Calculated properties

compound & space group & case & method & remark & result \\
\hline
gaseous SiMe3(NEtMe) & - & name: (ethylmethylamino)trimethylsilane & ωB97X-D3(BJ) & - & ZPE 6.077 eV \\
MoHCl$_2$ → MoHCl + Cl (gas phase) & - & - & PBE0-D3(BJ)//ωB97X-D3(BJ) & not checked against measurements & ΔE$_{diss}$(0 K) 3.92 eV \\
germanium (Ge) & - & $\mathrm{Au_{i}}$ center, charge +1, no free-carrier scattering, 1e20 defects/cm³ & PBEsol (partly with r2SCAN force constants) + T-matrix and Boltzmann transport & the same calculation in r2SCAN missed its lab check on dopants that give free carriers; the host's gap nearly or wholly closes in this functional; rough, as an atom is too loosely held to be harmonic; sensitive to a small gap between the defect's levels & relative decrease in lattice thermal conductivity κ$_L$ at room temperature 57 %; increase in inverse thermal conductivity at room temperature 26 m K/kW \\
NH$_2$/NH-terminated amorphous Si$_3$N$_4$ (4.3 NH$_2$/nm², 4.3 NH/nm²) & - & reaction N-H* + Ru(EtCp)2 → N-Ru(EtCp)* + EtCpH (Ru(EtCp)2 = bis(ethylcyclopentadienyl)ruthenium) at a full inhibitor layer of HCOOH (bound by HCOOH + NH2* → CHO2* + NH3; 4.3 per nm²), less one molecule per cell,, 1.16 nm² cell, gas at 10 Pa & transition-state theory on HSE06-D3(BJ)//r2SCAN+rVV10 & not checked against measurements; its edge-sharing tetrahedra may be unusually reactive; one patch of a glass that a learned potential made; the separated products may be too high; the slab has a lower form; with estimated vibrations & activation energy from the local Arrhenius slope for gaseous product desorption at 250 °C 1.25 eV; lg(k$_{des}$/s⁻¹) for gaseous product desorption, T = 250 °C 6.3 \\
GaN:Zn (layered hexagonal, planarity enforced, Zn = 18.8% of cations, compensating V_N = 6.25% of N sites) & - & stress-free, one quasi-random Ga39Zn9N45 cell & DFT (PBEsol) & not checked against measurements & energy relative to the wurtzite phase 339.4 meV per formula unit \\
gaseous ScCl3(NMe3) & - & - & PBE0-D3(BJ) & - & R(Sc-Cl), central atom-ligand 2.306 Å; R(Sc-N), central atom-ligand 2.241 Å; central Sc atomic charge from intrinsic atomic orbitals 1.24 e; Bader charge of the central Sc atom 2.00 e \\
wurtzite GaN & P63mc & Ti on Ga's site, charge 0, spin 1/2, about Cs symmetry, nucleus: Ga with 4 N at 1.94 to 1.96 Å, 3.16 Å from the atom with the most spin, mean of 2 alike & hybrid DFT (HSE06) & the isotropic part lacks core polarization & isotropic hyperfine parameter a(⁶⁹Ga) 62.8 MHz; ⁶⁹Ga anisotropic hyperfine parameter b (A∥ = a + 2b) 1.95 MHz \\
3-layer stack of WSi2N4 in AbBcBbA BcCaCcB CbBaBbC stacking & - & sites lettered from the bottom, anions in capitals & r2SCAN+rVV10 & not checked against measurements & E$_{VBM}$(Γ) − E$_{vac}$ (top side) -5.073 eV; layer 1 character of the valence-band maximum (bottom layer = 1) 88 %; layer 2 character of the valence-band maximum (bottom layer = 1) 12 %; layer 3 character of the valence-band maximum (bottom layer = 1) 1 %; E$_C$(K) − E$_{vac}$,top -2.961 eV; fraction of the CBM probability density in layer 1 from the bottom 0.00 % \\